With RPBE//r2SCAN+rVV10, we obtain for the reaction O-V(NMe2)3* + H2O → O-V(NMe2)2(OH)* + HNMe2 (co-reactant's ligand exchange; following O-H* + V(NMe2)4 → O-V(NMe2)3* + HNMe2; the grafted V is bonded to one O of the surface) on hydroxylated α-cristobalite SiO2(101) with 4.9 single silanols per nm² (cell cross-section 1.63 nm² parallel to the surface) (remark: r2SCAN+rVV10 missed its lab check on barriers; the reference surface isn't in its lowest form; the reference surface relaxed to a lower form) an energy barrier measured from the adsorbed state of 0.46 eV, an apparent barrier referenced to separated reactants of 0.39 eV, an energy barrier of the reverse surface reaction, from adsorbed products of 0.56 eV and an energetic span δE, max(Ej − Ei) with state j after state i, desorption included of 0.46 eV. Calculations on the etch step (*Si)2(*SiBr)SiBr + Cl2(g) → (*Si)2SiBrCl + *SiBrCl (Cl2 breaking the Si-Si dimer bond) on Br/Si(100)-(2×1) with Br-Si-Si-Br dimers (computational cell spanning 1.18 nm² in the surface plane) with HSE06-D3(BJ)//r2SCAN+rVV10 (remark: r2SCAN+rVV10 missed its lab check on barriers; a lower path may exist) yield an activation energy Ea with respect to the adsorbed reactant state of 1.07 eV, a ΔE‡ measured from the separated reactants of 0.86 eV, a reverse activation barrier of 1.80 eV and an effective barrier (largest energy rise from an earlier to a later state along the pathway) of 1.07 eV. With r2SCAN+rVV10, we obtain for the reaction N-SiI3* + NH3 → N-SiI2(NH2)* + HI (co-reactant's ligand exchange; following N-H* + SiI4 → N-SiI3* + HI; the grafted Si is bonded to one NH of the surface) on β-Si3N4(0001) (NH2: 6.0/nm², NH: 6.0/nm²) (calculated in a cell of 1.50 square nanometers) (remark: this method missed its lab check on barriers) a reaction barrier with respect to the adsorbed initial state of 0.61 eV, an E(TS) − E(separated reactants) of 0.09 eV, an Eb,rev from an intermediate state of 0.87 eV and an overall barrier height including desorption, max(Ej − Ei) over all states i and later states j of 0.90 eV. Calculations on the reaction GaCl3(g) → GaCl2* + Cl* (dissociative adsorption; GaCl2 goes to the N atom and Cl to the Al atom) at two top atoms that face each other across a trough (bare Al and bare N) on clean AlN(10-10) surface (cell cross-section 1.23 nm² parallel to the surface) with rev-vdW-DF2//r2SCAN+rVV10 (remark: r2SCAN+rVV10 missed its lab check on barriers; other bonds change too) yield an energy barrier measured from the adsorbed state of 0.25 eV, an apparent barrier referenced to separated reactants of -3.39 eV and a barrier for the reverse reaction of 0.07 eV.